| Compound | Space group | System | Theory | Result | measured |
|---|---|---|---|---|---|
| cubic barium zirconium oxide | Pm-3m | -1% [001] uniaxial strain | LDA | mean high-frequency relative permittivity 4.921; n∞ (orientational average) 2.219; extraordinary minus ordinary refractive index 0.004 | unstrained BaZrO3 (Pm-3m): electronic permittivity = 4 |
| ScZn2SbS5O | P1 | - | r2SCAN | E_f -1.04 eV/atom | - |